First-principles data

We ran LDA+SOC on NiAu5 [Cmmm] and found that its density of states N(E) averaged over approximately EF ± 0.2 eV is 0.465 states/eV per atom.